Crystal	Case	Method	Remark	Wavenumber of the highest harmonic normal mode of the defect in a frozen host [cm⁻¹]	Bader charge q_Bader of that F [e]
substitutional F at the O site in amorphous InGaZnO4	charge -1, as a fluoride ion, with two electrons trapped near it, with F bonded to Zn at 1.98 Å, Ga at 1.98 Å	r2SCAN meta-GGA	a learned potential made the glass	446	-0.81